First-principles data

At the a mean-field microkinetic model on RPBE//rev-vdW-DF2 (worse than guessing on published processes) level, Rh thermal ALD on Rh(111) with RhF6 as the precursor and H2 as the co-reactant (doses: 10 Pa for 2 s then 100 Pa for 10 s, with 5 s purges) (remark: this model missed its lab check; saturation is unsure, as dense layers rebuild the surface; self-limited growth) shows a net per-cycle Rh growth at 300 °C of 0.39 atoms/nm².
At the ωB97M-V without VV10//ωB97X-D3(BJ) level, gaseous Ga(allyl) (name: (allyl)gallium) shows a magnitude of the dipole moment of 0.40 D.
According to PBEsol, a 4-atom Sn cluster on bare θ-TaN(0001), ending in Ta (lowest form found, unreacted with the surface) (remark: the same calculation in r2SCAN+rVV10 missed its lab check; a larger cell may hold a lower, longer shape) has an island binding energy per atom with respect to well-separated adatoms (> 0 if bound) of 0.23 eV and an E_frag (2 + 2 atoms, fragments adsorbed) of 0.17 eV.
According to HSE06 on r2SCAN geometries, an O atom (bonded to 1 In and 3 Zn; 2.78 Å from the defect) at interstitial H (charge -1; as H on metal; nearest metals Zn at 1.7 Å, Zn at 1.7 Å, In at 2.7 Å, In at 3.2 Å and Zn at 3.4 Å) in In-Ga-Zn oxide (amorphous, 2:1:2 metal atomic ratio) (remark: such values missed their lab check; a learned potential made the glass; usually not the lowest form at this charge; the sign means little, as η is near 1) has a ¹⁷O quadrupolar coupling constant C_Q of -2.44 MHz.